WC gives ordered PtGe0.5Si0.5 [Cm, No. 8] (remark: doubtful) a ⟨v_F⟩ of 10.45 10⁵ m/s. r2SCAN+SOC gives Ti2S [P-3m1, No. 164] (lattice fixed to that of Zr2S) (remark: doubtful) a ⟨v_F⟩ of 1.987 10⁵ m/s. AM05 gives PdPtSb2 [P-3m1] (remark: doubtful) a ⟨v_F⟩ of 7.299 10⁵ m/s. MN12-L predicts that L12 Pt3Ag (ε_[110] = -1%, uniaxial) has a ⟨v_F⟩ of 4.476 10⁵ m/s. LDA (VWN) gives zirconium monosulfide (ZrS) [P4/nmm, No. 129] ((001)-plane biaxial strain: +1%) (remark: doubtful) a ⟨v_F⟩ of 4.772 10⁵ m/s. rSCAN predicts that MgHfPdIn [F-43m, No. 216] (remark: doubtful) has a ⟨v_F⟩ of 6.171 10⁵ m/s. r2SCAN gives HfTaSi2 [P4/mmm, No. 123] (lattice fixed to that of HfTaAl2) (remark: doubtful) a ⟨v_F⟩ of 5.339 10⁵ m/s. HSE06 predicts that La2NiPd [P4/mmm] (remark: doubtful) has a ⟨v_F⟩ of 5.731 10⁵ m/s. LDA predicts that AgAl [I41/amd] (on the lattice of AgIn) (remark: doubtful) has a ⟨v_F⟩ of 9.885 10⁵ m/s. LDA gives K2SrIn [P4/mmm, No. 123] (remark: doubtful) a ⟨v_F⟩ of 2.778 10⁵ m/s. BLYP predicts that ordered Zr0.5Hf0.5N [P-6m2, No. 187] (remark: doubtful) has a ⟨v_F⟩ of 4.697 10⁵ m/s. LDA predicts that kotulskite (palladium monotelluride) [P63/mmc, No. 194] (under uniaxial strain of +2.4% in the [1-100] direction, other dimensions fixed) (remark: doubtful) has a ⟨v_F⟩ of 5.851 10⁵ m/s.